[r2SCAN+rVV10] Ga2SnSb in I-42d: field gradient Vzz (Sb) = 0.78 ×10²¹ V/m², field gradient's asymmetry (Sb) = 0.00, quadrupole coupling size (Sb) = 10.2 MHz, highest NQR line (Sb) = 3.05 MHz
[DFT (r2SCAN)] Tl3O4 in Fd-3m: mean Bader charge (Tl) = 1.42 e, mean Bader charge (O) = -1.07 e
[DFT (r2SCAN)] Ti6RuTe2 in P-62m: mean Bader charge (Ti) = 1.01 e, mean Bader charge (Ru) = -2.58 e, mean Bader charge (Te) = -1.74 e
[DFT (r2SCAN)] MgTaCoRu in F-43m: interband ε2 (3 eV) = 23, interband ε2 (5 eV) = 9.9